DFT results

amorphous InGaZnO_x (In/Ga/Zn molar ratio 1/3/6), O atom (bonded to 2 Ga and 1 Zn; 2.87 Å from the defect) at an O vacancy holding one H (charge +1; as H on metal; the missing O was bonded to 1 Ga and 3 Zn; nearest metals Zn at 1.7 Å, Zn at 2.1 Å, Ga at 2.7 Å, Zn at 2.7 Å and Ga at 3.5 Å) by LAK on r2SCAN geometries (remark: such values missed their lab check; a learned potential made the glass) → ¹⁷O C_Q 4.77 MHz
a-InZnO (In:Zn = 5:1), O atom (bonded to 2 In and 2 Zn; 3.19 Å from the defect) at an O vacancy (charge +2; the missing O was bonded to 2 In and 1 Zn; nearest metals Zn at 2.3 Å, In at 2.3 Å, In at 2.5 Å, Zn at 3.0 Å and Zn at 3.1 Å) by LAK on r2SCAN geometries (remark: such values missed their lab check; a learned potential made the glass) → ¹⁷O C_Q 2.80 MHz
a-GaZnO (Ga:Zn = 1:2), O atom (bonded to 2 Ga and 1 Zn at 1.83 to 1.91 Å), quenched structure 5, no defects by LAK on r2SCAN geometries (remark: such values missed their lab check; a learned potential made the glass) → ¹⁷O C_Q 5.44 MHz
amorphous In-Ga-Zn oxide (In:Ga:Zn = 2:3:1), O atom (bonded to 1 In and 2 Ga; to 2 In and 1 Ga without the defect; 3.57 Å from the defect) at an O vacancy (charge +2; the missing O was bonded to 1 In and 2 Ga; nearest metals In at 1.9 Å, Ga at 2.5 Å, Ga at 2.6 Å, Ga at 3.0 Å and Ga at 3.3 Å) by r²SCAN (remark: such values missed their lab check; a learned potential made the glass) → ¹⁷O C_Q 5.96 MHz, ηQ 0.22
amorphous InGaZnO_x (In/Ga/Zn molar ratio 3/1/1), O atom (bonded to 2 In and 2 Ga; 3.81 Å from the defect) at interstitial H (charge +1; as a hydroxyl; nearest metals In at 2.6 Å, Ga at 2.7 Å, In at 2.7 Å, In at 2.8 Å and In at 2.8 Å) by HSE06 on r2SCAN geometries (remark: such values missed their lab check; a learned potential made the glass; the sign means little, as η is near 1) → ¹⁷O C_Q -2.05 MHz
amorphous InGaZnO_x (In/Ga/Zn molar ratio 1/4/1), O atom (bonded to 3 Ga at 1.81 to 2.12 Å), quenched structure 6, no defects by LAK on r2SCAN geometries (remark: such values missed their lab check; a learned potential made the glass) → ¹⁷O C_Q 4.80 MHz
amorphous In-Zn oxide (In:Zn = 1:2), O atom (bonded to 4 In; 3.01 Å from the defect) at an O vacancy holding two H (charge 0; as two H on metals; the missing O was bonded to 2 In and 2 Zn; nearest metals Zn at 1.9 Å, In at 2.4 Å, Zn at 2.6 Å, In at 2.8 Å and Zn at 3.0 Å) by HSE06 on r2SCAN geometries (remark: such values missed their lab check; a learned potential made the glass; the sign means little, as η is near 1) → ¹⁷O C_Q -2.20 MHz
amorphous In-Ga-Zn oxide (In:Ga:Zn = 1:1:2), O atom (neighbours Ga at 1.91 Å (which has 4 O), Ga at 1.98 Å (4 O), In at 2.19 Å (5 O), In at 2.26 Å (6 O); 2.0 Å from the defect) at an O vacancy (charge +2; the missing O was bonded to 1 In and 2 Ga; nearest metals Ga at 1.8 Å, In at 2.4 Å, Ga at 2.7 Å, Ga at 3.2 Å and In at 3.6 Å) by HSE06 on r2SCAN geometries (remark: such values missed their lab check; a learned potential made the glass) → ¹⁷O C_Q -2.15 MHz, ηQ 0.65
a-GaZnO (Ga:Zn = 1:1), O atom (bonded to 2 Ga and 1 Zn; 2.83 Å from the defect) at an O vacancy holding two H (charge +2; as one H on metal and a hydroxyl; the missing O was bonded to 2 Ga and 1 Zn; nearest metals Ga at 1.9 Å, Ga at 1.9 Å, Ga at 3.5 Å, Zn at 3.8 Å and Ga at 3.8 Å) by HSE06 on r2SCAN geometries (remark: such values missed their lab check; a learned potential made the glass; includes a lasting rearrangement of the glass; the sign means little, as η is near 1) → ¹⁷O C_Q 5.18 MHz
amorphous In-Ga-Zn oxide (In:Ga:Zn = 10:1:1), O atom (bonded to 3 In and 1 Ga; 3.34 Å from the defect) at interstitial H (charge +1; as a hydroxyl; nearest metals In at 2.7 Å, In at 2.7 Å, In at 2.7 Å, In at 3.2 Å and In at 3.2 Å) by LAK on r2SCAN geometries (remark: such values missed their lab check; a learned potential made the glass; the structure isn't a minimum in HSE06) → ¹⁷O C_Q -2.60 MHz
amorphous InGaZnO_x (In/Ga/Zn molar ratio 3/2/1), O atom (bonded to 2 In and 2 Zn; 3.47 Å from the defect) at interstitial H (charge -1; as H on metal; nearest metals In at 1.8 Å, In at 1.9 Å, Zn at 3.0 Å, In at 3.2 Å and Ga at 3.2 Å) by HSE06 on r2SCAN geometries (remark: such values missed their lab check; a learned potential made the glass; usually not the lowest form at this charge; includes a lasting rearrangement of the glass) → ¹⁷O C_Q -3.23 MHz
a-GaZnO (Ga:Zn = 5:1), O atom (bonded to 3 Ga at 1.87 to 1.95 Å) (the higher in coupling of 2 such), quenched structure 3, no defects by r2SCAN with semicore states (remark: such values missed their lab check; a learned potential made the glass) → ¹⁷O C_Q 4.83 MHz
amorphous Ga₂O₃, O atom (bonded to 3 Ga; 3.02 Å from the defect) at interstitial H (charge -1; as H on metal; nearest metals Ga at 1.5 Å, Ga at 2.4 Å, Ga at 3.1 Å, Ga at 3.2 Å and Ga at 3.3 Å) by HSE06 on r2SCAN geometries (remark: such values missed their lab check; a learned potential made the glass; usually not the lowest form at this charge) → ¹⁷O C_Q 5.26 MHz
a-InGaO (In:Ga = 1:1), O atom (neighbours In at 2.06 Å (which has 5 O), In at 2.06 Å (5 O), In at 2.11 Å (6 O); 2.77 Å from the defect) at an O vacancy (charge 0; the missing O was bonded to 3 In and 1 Ga; nearest metals Ga at 1.5 Å, In at 2.0 Å, In at 2.4 Å, In at 2.5 Å and Ga at 3.5 Å) by LAK on r2SCAN geometries (remark: such values missed their lab check; a learned potential made the glass) → ¹⁷O C_Q 5.44 MHz, ηQ 0.33
a-InZnO (In:Zn = 2:1), O atom (bonded to 3 In and 1 Zn at 1.91 to 2.64 Å), quenched structure 6, no defects by r2SCAN with semicore states (remark: such values missed their lab check; a learned potential made the glass) → ¹⁷O C_Q 3.63 MHz
amorphous In-Ga-Zn oxide (In:Ga:Zn = 5:1:3), O atom (bonded to 4 In; 2.79 Å from the defect) at an O vacancy holding two H (charge 0; as two H on metals; the missing O was bonded to 2 In and 2 Zn; nearest metals In at 2.1 Å, Zn at 2.3 Å, In at 2.4 Å, Zn at 2.6 Å and Zn at 3.7 Å) by LAK on r2SCAN geometries (remark: such values missed their lab check; a learned potential made the glass; the sign means little, as η is near 1) → ¹⁷O C_Q -2.32 MHz